Computed values

r2SCAN gives Al₂GaIn₃Sb₆ in Cm a mean distance from Ga to its 4 nearest neighbours of 2.674 Å and a mean distance from In to its 4 nearest neighbours of 2.821 Å.

PBEsol predicts that GaGd₃O₆ in Cm has a mean distance from Ga to its 4 nearest neighbours of 1.914 Å and a mean distance from Gd to its 4 nearest neighbours of 2.256 Å.

HSE06 predicts that GaAl₇P₃As₄Sb in Pm has a mean distance from Ga to its 4 nearest neighbours of 2.429 Å and a mean distance from Al to its 4 nearest neighbours of 2.458 Å.

r2SCAN predicts that GaAlLi₂I₈ in C2 has a mean distance from Ga to its 4 nearest neighbours of 2.572 Å and a mean distance from Al to its 4 nearest neighbours of 2.557 Å.

r2SCAN predicts that In₃Ga₃P₅Bi in Cm has a mean distance from Ga to its 4 nearest neighbours of 2.472 Å.